First-principles data

Crystal	Symmetry	Functional	Shear modulus μ [GPa]	Young's modulus (Y) [GPa]
Be1 Co16 Fe8 Sn7	#225	r2SCAN meta-GGA	88	228
In1 Pt1	#12	r2SCAN meta-GGA	48	130
As1 Ga2 K1 S2	#115	r2SCAN+rVV10	27	68
Gd2 Hf1 Na2 O12 Si3	#73	r2SCAN meta-GGA	61	158
Ga₅V₅O₂₀·H₂O	#1	r2SCAN meta-GGA	14	33
Pd3 Rh1 Sn1 Te1	#31	r2SCAN+rVV10	14	40
Li1 Nb2 Ta1	#67	r2SCAN meta-GGA	21	58
Ba2 Ge1 Pd1	#11	r2SCAN meta-GGA	11	29